Computed values

r2SCAN+rVV10 gives cubic Ca3SnO(100) on top of orthorhombic GeSe(100) an interfacial work of separation of 0.71 J/m², a shortest interatomic distance across the interface of 2.86 Å and an interface dipole Δ of -1.86 eV.
r2SCAN+rVV10 predicts that cubic ZnS(110) on top of rhombohedral CsICl2(01-12) has an interfacial work of separation of 0.39 J/m², a shortest interatomic distance across the interface of 2.47 Å and an interface dipole Δ of 0.66 eV.
r2SCAN+rVV10 gives Pm-3n Nb3Au(100) on Fm-3m YSe(100) an interfacial work of separation of 2.03 J/m², a shortest interatomic distance across the interface of 2.76 Å and a contact potential difference Φ(film) − Φ(substrate) of 1.85 eV.
r2SCAN+rVV10 gives Cu3Au-type NbIr3(100) on top of orthorhombic ScGe(010) an interfacial work of separation of 4.63 J/m², a shortest interatomic distance across the interface of 2.56 Å and a contact potential difference Φ(film) − Φ(substrate) of 2.13 eV.